Computed values

tetragonal NaS<sub>2</sub> (sodium tetrasulfide) in I-42d, (110) surface, 3.4 Å thick layer; optB88-vdW; IP 5.1 eV